Computed values

* reaction RuO(dmpd)* → Ru(dmpd)* + O* on Ru(10-11), dmpd: 2,4-dimethylpentadienyl: r2SCAN+rVV10//rev-vdW-DF2 (remark: this method puts whole depositions too far uphill) energy of reaction with all species adsorbed separately -0.56 eV